Simulation summary

According to RPBE on r2SCAN+rVV10 geometries, a polar o-phase (Pca21) Hf0.5Zr0.5O2 (001) layer between two grounded Si-terminated CoSi2 (001) contacts (abrupt-interface monodomain model, ordered alloy, film thickness of 10 cation sheets, CoSi2 in the fluorite structure epitaxially strained to the film, P vs. cubic fluorite) (remark: the same calculation in r2SCAN+rVV10 missed its lab check; the electrode is strained by up to 5.1%; includes any change in the interface's bonding) has an n-type Schottky barrier for P away from the electrode relative to P toward it of -0.02 eV.
According to LDA on r2SCAN+rVV10 geometries, a short-circuited Mo(110)/Hf0.5Zr0.5O2(001)/Mo(110) capacitor with a polar Pca2_1 film (8 cation planes thick, ordered alloy, bcc Mo strained to fit the film, abrupt single-domain model, polarization counted from cubic fluorite, with Al in place of all the outermost cations and 1/2 O removed for each outermost cation at its top interface, at the bottom electrode) (remark: the same calculation in r2SCAN+rVV10 missed its lab check; includes any change in the interface's bonding) has an n-type Schottky barrier for P away from the electrode relative to P toward it of -0.02 eV.
According to r2SCAN+rVV10, a shorted capacitor of polar (Pca21) Hf0.5Zr0.5O2 (001) between ZrN(001) electrodes (8 cation planes thick, ordered alloy, rock-salt ZrN strained to fit the film, abrupt single-domain model, polarization counted from cubic fluorite) (remark: this method missed its lab check; includes any change in the interface's bonding) has an n-type Schottky barrier for P away from the electrode relative to P toward it of 0.00 eV and an effective screening length λ of 0.000 angstrom.
At the PBEsol with a finer k-mesh on r2SCAN+rVV10 geometries level, a short-circuited W(110)/Hf0.5Zr0.5O2(001)/W(110) capacitor with a polar Pca2_1 film (MFM stack with abrupt interfaces, single-domain ordered-alloy FE of 8 cation layers, BCC tungsten strained to the FE lattice, P counted from nonpolar cubic fluorite) (remark: the same calculation in r2SCAN+rVV10 missed its lab check; includes any change in the interface's bonding) shows an n-type Schottky barrier for P away from the electrode relative to P toward it of -0.44 eV.
At the TASK on r2SCAN+rVV10 geometries level, a shorted capacitor of polar (Pca21) Hf0.5Zr0.5O2 (001) between N-ended TiN(111) electrodes (8 cation planes thick, ordered alloy, rock-salt TiN strained to fit the film, abrupt single-domain model, polarization counted from cubic fluorite, with 1 O added for each outermost cation at its top interface, at the bottom electrode) (remark: the same calculation in r2SCAN+rVV10 missed its lab check; an electrode reconstructed; sensitive to spin; includes any change in the interface's bonding) shows an n-type Schottky barrier for P away from the electrode relative to P toward it of -2.42 eV.
According to PBEsol on r2SCAN+rVV10 geometries, a polar o-phase (Pca21) Hf0.5Zr0.5O2 (111) layer between two grounded Ir (111) contacts (6 cation planes thick, ordered alloy, fcc Ir strained to fit the film, abrupt single-domain model, polarization counted from cubic fluorite, with 1/2 H added for each outermost cation at its top interface, at the bottom electrode) (remark: the same calculation in r2SCAN+rVV10 missed its lab check; includes any change in the interface's bonding) has an n-type Schottky barrier for P away from the electrode relative to P toward it of -0.17 eV.
According to LDA on r2SCAN+rVV10 geometries, a hexagonal wurtzite Al0.67Sc0.33N(0001) slab between the Ti-terminated (111) surfaces of two TiN electrodes shorted together (8 cation planes thick, ordered alloy with zigzag chains of the rarer cation, rock-salt TiN strained to fit the film, abrupt single-domain model, with Pt in place of the metal of the electrode's first plane at its top interface, at the bottom electrode) (remark: the same calculation in r2SCAN+rVV10 missed its lab check; the electrode is strained by up to 5.6%; an electrode reconstructed; includes any change in the interface's bonding) has an n-type Schottky barrier for P away from the electrode relative to P toward it of -0.87 eV.
At the PBEsol on r2SCAN+rVV10 geometries level, the Au(001)/P4mm-PbTiO3(001)/Au(001) junction in short circuit (PbO-terminated, 17 cation planes, fcc-Au electrodes strained to the film, abrupt single domain) (remark: the same calculation in r2SCAN+rVV10 missed its lab check; the electrode is strained by up to 5.7%; includes any change in the interface's bonding) shows an n-type Schottky barrier for P away from the electrode relative to P toward it of 1.00 eV.
According to LDA on r2SCAN+rVV10 geometries, a shorted capacitor of polar (Pca21) HfO2 (111) between Ru(0001) electrodes (6 cation planes thick, hcp Ru strained to fit the film, abrupt single-domain model, polarization counted from cubic fluorite, with 1/2 O added for each outermost cation at its top interface, at the bottom electrode) (remark: the same calculation in r2SCAN+rVV10 missed its lab check; includes any change in the interface's bonding) has an n-type Schottky barrier for P away from the electrode relative to P toward it of -0.10 eV.
According to RPBE on r2SCAN+rVV10 geometries, a short-circuited Nb(110)/HfO2(001)/Nb(110) capacitor with a polar Pca2_1 film (8 cation layers thick, bcc Nb strained to match the film, single domain with abrupt interfaces, polarization relative to cubic fluorite) (remark: the same calculation in r2SCAN+rVV10 missed its lab check; includes any change in the interface's bonding) has an n-type Schottky barrier for P away from the electrode relative to P toward it of -0.47 eV.
According to LDA on r2SCAN+rVV10 geometries, a short-circuited Ru(0001)/Hf0.5Zr0.5O2(111)/Ru(0001) capacitor with a polar Pca2_1 film (6 cation planes thick, ordered alloy, hcp Ru strained to fit the film, abrupt single-domain model, polarization counted from cubic fluorite, with In in place of all the outermost cations and 1/2 O removed for each outermost cation at its top interface, at the top electrode) (remark: the same calculation in r2SCAN+rVV10 missed its lab check; includes any change in the interface's bonding) has an n-type Schottky barrier for P away from the electrode relative to P toward it of -0.19 eV.
At the r2SCAN+rVV10 level, a shorted capacitor of polar (Pca21) ZrO2 (001) on Ti-ended TiN(111) and under Mo(110) (8 cation planes thick, rock-salt TiN and bcc Mo strained to fit the film, abrupt single-domain model, polarization counted from cubic fluorite, at the top electrode) (remark: this method missed its lab check; a band edge is near the Fermi level in r2SCAN+rVV10, so carriers may spill into the film; electrons in the film probably pin an interface's barrier; includes any change in the interface's bonding) shows an n-type Schottky barrier for P away from the electrode relative to P toward it of -0.17 eV.
According to r2SCAN+rVV10, a shorted capacitor of tetragonal (P4mm) PbZr0.5Ti0.5O3 (001) between Ni(001) electrodes (16 cation planes thick, ending in (Zr,Ti)O2 below and PbO above, ordered alloy, fcc Ni strained to fit the film, single domain, at the top electrode) (remark: this method missed its lab check; an interface reacted; carriers spilled into the film in r2SCAN+rVV10, so barriers and fields reflect a pinned band edge, not the interface; includes any change in the interface's bonding) has an n-type Schottky barrier for P away from the electrode relative to P toward it of -0.01 eV and an effective screening length λ of 0.000 angstrom.
According to PBEsol on r2SCAN+rVV10 geometries, a wurtzite AlN(0001) capacitor with short-circuited Pt(111) electrodes (8 cation planes thick, fcc Pt strained to fit the film, abrupt single-domain model, with 1/3 H added for each outermost cation at its top interface, at the bottom electrode) (remark: the same calculation in r2SCAN+rVV10 missed its lab check; an electrode reconstructed; includes any change in the interface's bonding) has an n-type Schottky barrier for P away from the electrode relative to P toward it of 0.03 eV.
According to LDA on r2SCAN+rVV10 geometries, a short-circuited capacitor of tetragonal P4mm PbTiO3(001) with O-terminated IrO2(110) electrodes (11 cation planes thick, ending in TiO2, rutile IrO2 strained to fit the film, abrupt single-domain model) (remark: the same calculation in r2SCAN+rVV10 missed its lab check; an electrode reconstructed; a band edge is near the Fermi level in r2SCAN+rVV10, so carriers may spill into the film; includes any change in the interface's bonding) has an n-type Schottky barrier for P away from the electrode relative to P toward it of 0.44 eV.
At the r2SCAN+rVV10 level, a polar o-phase (Pca21) ZrO2 (001) layer between two grounded Ni-terminated NiSi2 (001) contacts (single-domain film of 8 cation layers, abrupt interfaces, fluorite NiSi2 coherently strained to the film, cubic fluorite as the polarization reference) (remark: this method missed its lab check; the electrode is strained by up to 5.8%; includes any change in the interface's bonding) shows an n-type Schottky barrier for P away from the electrode relative to P toward it of -0.56 eV and an effective screening length λ of -0.041 angstrom.